DFT results

* cubic Cr<sub>3</sub>P (No. 223): r²SCAN absorption of a small sphere in water (400 to 700 nm) 7.7 μm²/μm³, absorption of a small sphere in water (700 to 1350 nm) 3.8 μm²/μm³